{"compound": "rhombohedral ordered Mg0.2Cd0.8Se", "space_group": "R3m", "system": "under biaxial strain of -2.4% in the (0001) plane", "method": "HSE06", "strain normal to the (0001) plane [%]": 2.027}
{"compound": "BaSeSO6", "space_group": "R3", "system": "-0.8% biaxial strain in the (0001) plane", "method": "HSE06+D3", "strain normal to the (0001) plane [%]": -0.418}
{"compound": "hexagonal CuNiSr2Sb2", "space_group": "P-6m2", "system": "under biaxial strain of -1.2% in the (0001) plane", "method": "r2SCAN", "strain normal to the (0001) plane [%]": 0.830}
{"compound": "trigonal PtSrTeO6", "space_group": "P312", "system": "under biaxial strain of -3% in the (0001) plane", "method": "r2SCAN", "strain normal to the (0001) plane [%]": 3.332}
{"compound": "trigonal AlGaAsSb", "space_group": "P3m1", "system": "under biaxial strain of -1.2% in the (0001) plane", "method": "r2SCAN", "strain normal to the (0001) plane [%]": 0.484}
{"compound": "Mg4SeTe3", "space_group": "R3m", "system": "-2.4% biaxial strain in the (0001) plane", "method": "r2SCAN", "strain normal to the (0001) plane [%]": 1.844}
{"compound": "GaAl3N2P2", "space_group": "P3m1", "system": "+1.5% biaxial strain in the (0001) plane", "method": "r2SCAN", "strain normal to the (0001) plane [%]": -0.869}
{"compound": "Föppl-structure dilithium peroxide", "system": "under biaxial strain of -0.8% in the (0001) plane", "method": "r2SCAN", "strain normal to the (0001) plane [%]": 0.137}
{"compound": "Pt5S3Se5Te2", "space_group": "P3m1", "system": "-3% biaxial strain in the (0001) plane", "method": "r²SCAN+D3(BJ)", "strain normal to the (0001) plane [%]": 6.291}
{"compound": "trigonal AlSiCN", "space_group": "P3m1", "system": "under biaxial strain of -2.4% in the (0001) plane", "method": "r2SCAN", "strain normal to the (0001) plane [%]": 0.831}
{"compound": "ThNF", "space_group": "R-3m", "system": "+0.75% biaxial strain in the (0001) plane", "method": "HSE06", "strain normal to the (0001) plane [%]": -0.643}
{"compound": "trigonal Zr3TiSSe7", "space_group": "P3m1", "system": "under biaxial strain of +1% in the (0001) plane", "method": "HSE06+D3", "strain normal to the (0001) plane [%]": -0.338}
{"compound": "gamma-indium(II) selenide", "space_group": "R3m", "system": "under biaxial strain of -3% in the (0001) plane", "method": "r²SCAN+D3(BJ)", "strain normal to the (0001) plane [%]": 2.159}
{"compound": "trigonal Be7CdS5Se3", "space_group": "P3m1", "system": "under biaxial strain of +1% in the (0001) plane", "method": "r2SCAN", "strain normal to the (0001) plane [%]": -0.390}
{"compound": "trigonal AlInScN3", "space_group": "P3m1", "system": "under biaxial strain of +1% in the (0001) plane", "method": "r2SCAN", "strain normal to the (0001) plane [%]": -0.412}
{"compound": "MgCd2S3", "space_group": "P-3m1", "system": "+3% biaxial strain in the (0001) plane", "method": "r2SCAN", "strain normal to the (0001) plane [%]": -2.235}
{"compound": "Si3Ge7", "space_group": "R3m", "system": "+1% biaxial strain in the (0001) plane", "method": "r2SCAN", "strain normal to the (0001) plane [%]": -0.338}
{"compound": "trigonal RhLiNa2H6", "space_group": "P-3m1", "system": "under biaxial strain of +1.6% in the (0001) plane", "method": "HSE06", "strain normal to the (0001) plane [%]": 0.194}
{"compound": "MgHg6Se5Te2", "space_group": "R3m", "system": "-1.6% biaxial strain in the (0001) plane", "method": "r2SCAN", "strain normal to the (0001) plane [%]": 1.433}
{"compound": "rhombohedral CoRuVSi3", "space_group": "R3m", "system": "under biaxial strain of -1% in the (0001) plane", "method": "r2SCAN", "strain normal to the (0001) plane [%]": 0.816}
{"compound": "rhombohedral MgSe2", "space_group": "R-3m", "system": "under biaxial strain of +1.2% in the (0001) plane", "method": "HSE06", "strain normal to the (0001) plane [%]": -0.474}
{"compound": "rhombohedral Rh5Mg", "space_group": "R32", "system": "under biaxial strain of +1.2% in the (0001) plane", "method": "r2SCAN", "strain normal to the (0001) plane [%]": -0.904}
{"compound": "rhombohedral Hg3MgSeTe3", "space_group": "R3m", "system": "under biaxial strain of +0.8% in the (0001) plane", "method": "r2SCAN", "strain normal to the (0001) plane [%]": -0.660}
{"compound": "rhombohedral Ga5N2As2Sb", "space_group": "R3m", "system": "under biaxial strain of +2% in the (0001) plane", "method": "r2SCAN", "strain normal to the (0001) plane [%]": -0.832}
{"compound": "trigonal Ga2Ir2YMg", "space_group": "P-3m1", "system": "under biaxial strain of +2% in the (0001) plane", "method": "r2SCAN", "strain normal to the (0001) plane [%]": -2.101}
{"compound": "rhombohedral CrRbF6", "space_group": "R-3", "system": "under biaxial strain of -3.6% in the (0001) plane", "method": "r2SCAN", "strain normal to the (0001) plane [%]": 1.716}
{"compound": "rhombohedral KFrI2", "space_group": "R-3m", "system": "under biaxial strain of +1.5% in the (0001) plane", "method": "r2SCAN", "strain normal to the (0001) plane [%]": -1.697}
{"compound": "rhombohedral Sn2Si7C", "space_group": "R3m", "system": "under biaxial strain of -0.75% in the (0001) plane", "method": "r2SCAN", "strain normal to the (0001) plane [%]": 0.333}
{"compound": "rhombohedral ordered Mg0.5Zn0.5Se", "space_group": "R-3m", "system": "under biaxial strain of -2% in the (0001) plane", "method": "PBEsol", "strain normal to the (0001) plane [%]": 1.310}
{"compound": "rhombohedral AlIn4As3Sb2", "space_group": "R3m", "system": "under biaxial strain of -1.5% in the (0001) plane", "method": "r2SCAN", "strain normal to the (0001) plane [%]": 0.868}
{"compound": "trigonal Al2BAs3", "space_group": "P3m1", "system": "under biaxial strain of +3% in the (0001) plane", "method": "r2SCAN", "strain normal to the (0001) plane [%]": -1.227}
{"compound": "rhombohedral ordered CdSe0.2Te0.8", "space_group": "R3m", "system": "under biaxial strain of -3% in the (0001) plane", "method": "HSE06", "strain normal to the (0001) plane [%]": 2.417}